## α-cristobalite SiO2(101) with 4.9 single silanols per nm², band of the antisymmetric C-H stretch of CH3 bonded to C (2 modes per cell) at the reacting site after the step O-H* + Si(nPr)Cl3 → O-Si(nPr)Cl2* + HCl, 1.6 nm² cell
DFT-PBEsol results
remark: not checked against measurements; the product may have lower forms
IR intensity per cell with the field normal to the surface: 13 km/mol

## Si(001)-(2×1):H surface, band of the scissor of BH2 bonded to two Ge (one mode per cell) at the reacting site after the step BH3(g) + H* → BH2* + H2(g) (at a surface Ge atom next to Ge), computational cell 2.4 nm² in area
r²SCAN+rVV10 results
remark: not checked against measurements; this method's intensities are noisy on Si and Ge, and weak ones by twofold or more; the product may have lower forms
IR intensity per cell with the field normal to the surface: 9.3 km/mol